We ran r²SCAN on the Al–F complex (Al(Hf)–F(O)) in ordered Hf0.5Zr0.5O2 (space group Pc) (polar orthorhombic phase, alternating Hf/Zr (001) layers, charge state -2, O site coordinated by 2 Hf (2.04–2.13 Å) and 1 Zr (2.17 Å)) and found that its Bader charge of O (one atom 3.6 Å from the defect's centre) is -1.35 e, its Bader charge of Zr (one atom 3.7 Å from the defect's centre) is 2.64 e, its Bader charge of O (one atom 3.7 Å from the defect's centre) is -1.34 e, its Bader charge of Hf (one atom 3.8 Å from the defect's centre) is 2.65 e and its Bader charge of Hf (one atom 5.6 Å from the defect's centre) is 2.35 e.
We ran GGA-PBEsol on wurtzite ZnS with Ca on 16.7% of the cation sites (stress-free, one quasi-random Zn40Ca8S48 cell, uniform polarization reversal through the layered hexagonal structure) (remark: the same calculation in r2SCAN+rVV10 missed its lab check; real films switch at far lower fields) and found that its intrinsic coercive field from the path's steepest slope (forward) is 26.7 MV/cm and its intrinsic coercive field from the path's steepest slope (backward) is 27.3 MV/cm.
We ran r2SCAN+rVV10 on Ta_3 on clean β-Si3N4(0001) (remark: the surface is metastable, as it has a lower form; this method missed its lab check; reactions weren't searched for, so a lower one may exist) and found that its energy of a form that breaks surface bonds, relative to the lowest intact form is -0.28 eV.
When Co on Ge's site in rutile GeO2 (space group P42/mnm) (charge 0, spin 1/2, about D2h symmetry, nucleus: O with 2 Ge at 1.86 to 1.91 Å and 1 Co at 1.87 Å, 1.87 Å from the atom with the most spin, mean of 4 alike) is calculated with r2SCAN on HSE06 geometries, the quadrupole coupling eQVzz/h of ¹⁷O is 8.30 MHz and the net spin on the atom (in its Voronoi cell) is 0.019 electrons.